DFT results

α-cristobalite SiO2(101) terminated by 4.9 non-geminal single silanol groups per nm², reaction O-Ni(acac)* + HCOOH → O-Ni(O2CH)* + Hacac (co-reactant's ligand exchange; following O-H* + Ni(acac)2 → O-Ni(acac)* + Hacac; the grafted Ni is bonded to one O and one OH of the surface), 1.63 nm² cell by ωB97M-V//r2SCAN+rVV10 (remark: r2SCAN+rVV10 missed its lab check on barriers) => activation barrier relative to the adsorbed state 0.87 eV, energy of the transition state above the separated reactants -0.29 eV, Ea,rev (from adsorbed products) 0.16 eV, energetic span δE, max(Ej − Ei) with state j after state i, desorption included 1.95 eV
otherwise H-covered Ge(110), reaction F* + H* → HF(g) (recombinative desorption) at two bonded surface atoms (Ge-F and Sn-H), 1.36 nm² cell by RPBE//r2SCAN+rVV10 (remark: r2SCAN+rVV10 missed its lab check on barriers) => Ea 1.82 eV, Ea,rev (from adsorbed products) 1.12 eV